crystal & symmetry & functional & result \\
\hline
cubic ordered TaW$_{0.5}$Mo$_{0.5}$ & Fm$\bar{3}$m, cubic & r2SCAN & plasma frequency 8.01 eV; rms Fermi velocity 7.43 ×10⁵ m/s; resistivity times mean free path 6.59 ×10⁻¹⁶ Ω m² \\
CsCl-type ScCd & - & r2SCAN & plasma frequency 4.41 eV; rms Fermi velocity 4.51 ×10⁵ m/s; resistivity times mean free path 11.8 ×10⁻¹⁶ Ω m² \\
tetragonal La$_2$TlGe$_2$ (lanthanum thallium germanide) & P4/mbm, tetragonal & r2SCAN & plasma frequency 3.36 eV; rms Fermi velocity 5.44 ×10⁵ m/s; resistivity times mean free path 25.6 ×10⁻¹⁶ Ω m²; lowest plasma frequency 2.71 eV; highest plasma frequency 4.39 eV; resistivity times mean free path along best axis 13.9 ×10⁻¹⁶ Ω m² \\
Zr3Cu3O & Fd-3m & r2SCAN & plasma frequency 2.35 eV; rms Fermi velocity 2.12 ×10⁵ m/s; resistivity times mean free path 21.1 ×10⁻¹⁶ Ω m² \\
tetragonal ScIn$_2$Ga intermetallic & P4/mmm, tetragonal & r2SCAN & plasma frequency 6.18 eV; rms Fermi velocity 8.25 ×10⁵ m/s; resistivity times mean free path 11.6 ×10⁻¹⁶ Ω m²; lowest plasma frequency 5.68 eV; highest plasma frequency 6.41 eV; resistivity times mean free path along best axis 10.9 ×10⁻¹⁶ Ω m² \\
tetragonal MnNi$_{14}$Al intermetallic & P4/mmm, tetragonal & r2SCAN & plasma frequency 5.07 eV; rms Fermi velocity 2.96 ×10⁵ m/s; resistivity times mean free path 8.75 ×10⁻¹⁶ Ω m²; lowest plasma frequency 4.91 eV; highest plasma frequency 5.14 eV; resistivity times mean free path along best axis 8.24 ×10⁻¹⁶ Ω m² \\
hexagonal Ta$_4$AlC$_2$S & P$\bar{6}$m2, hexagonal & r2SCAN & plasma frequency 4.86 eV; rms Fermi velocity 7.15 ×10⁵ m/s; resistivity times mean free path 15.5 ×10⁻¹⁶ Ω m²; lowest plasma frequency 2.03 eV; highest plasma frequency 5.77 eV; resistivity times mean free path along best axis 11.2 ×10⁻¹⁶ Ω m² \\
tetragonal ScRuSn intermetallic & P4/nmm, tetragonal & r2SCAN & plasma frequency 3.58 eV; rms Fermi velocity 4.07 ×10⁵ m/s; resistivity times mean free path 16.5 ×10⁻¹⁶ Ω m²; lowest plasma frequency 2.66 eV; highest plasma frequency 3.96 eV; resistivity times mean free path along best axis 13.5 ×10⁻¹⁶ Ω m² \\